Computed values

RPBE on r2SCAN+rVV10 geometries predicts that a w-Al0.67Sc0.33N(0001) capacitor (Mo(110) electrodes, shorted, V = 0) (8 cation planes thick, ordered alloy with zigzag chains of the rarer cation, bcc Mo strained to fit the film, abrupt single-domain model, with 1/3 H added for each outermost cation at its top interface, polarized away from the top interface) (remark: not checked against measurements; includes any change in the interface's reconstruction) has a change in total energy upon H addition to the stoichiometric interface, vs. H2 at 0 K, uncorrected of 0.21 eV per H added. r2SCAN+rVV10 predicts that a zero-bias junction of FE Hf0.5Zr0.5O2(001) (Pca2_1) with Ti-terminated TiN(111) on both sides (cation-ordered alloy, 8 cation planes thick, rocksalt TiN coherently strained to the film, sharp interfaces, no domain walls, P with respect to cubic fluorite, hydrogen excess of 1/2 per outermost cation at the upper interface, P away from that interface) (remark: not checked against measurements; the film became distorted at an interface; the reference film became distorted at an interface; includes any change in the interface's reconstruction) has a change in total energy upon H addition to the stoichiometric interface, vs. H2 at 0 K, uncorrected of -0.61 eV per H added. LDA on r2SCAN+rVV10 geometries predicts that a short-circuited CoSi2(001)/Hf0.5Zr0.5O2(001)/CoSi2(001) capacitor with a ferroelectric Pca2_1 film and Si-terminated electrodes (8 cation planes thick, ordered alloy, fluorite-type CoSi2 strained to fit the film, abrupt single-domain model, polarization counted from cubic fluorite, with 1/2 H added for each outermost cation at its top interface, polarized away from the top interface) (remark: not checked against measurements; the electrode is strained by up to 5.1%; includes any change in the interface's reconstruction) has a change in total energy upon H addition to the stoichiometric interface, vs. H2 at 0 K, uncorrected of -0.60 eV per H added. RPBE on r2SCAN+rVV10 geometries predicts that a slab of Pca2_1 Hf0.5Zr0.5O2(111) in contact on both sides with the (111) surface of short-circuited rhodium electrodes (6 cation planes thick, ordered alloy, fcc Rh strained to fit the film, abrupt single-domain model, polarization counted from cubic fluorite, with 1/2 H added for each outermost cation at its top interface, polarized away from the top interface) (remark: not checked against measurements; includes any change in the interface's reconstruction) has a change in total energy upon H addition to the stoichiometric interface, vs. H2 at 0 K, uncorrected of -0.10 eV per H added. spin-polarized r2SCAN+rVV10 on geometries relaxed without spin predicts that a (001)-oriented polar orthorhombic Hf0.5Zr0.5O2 film (space group Pca2_1) between two short-circuited RuAl(110) electrodes (N = 8 cation planes, ordered alloy, CsCl-type RuAl electrodes strained to the film, abrupt, single domain, P zero in cubic fluorite, 1/2 extra H per outermost cation at the top interface, P pointing toward the bottom interface) (remark: not checked against measurements; includes any change in the interface's reconstruction) has a change in total energy upon H addition to the stoichiometric interface, vs. H2 at 0 K, uncorrected of -0.66 eV per H added.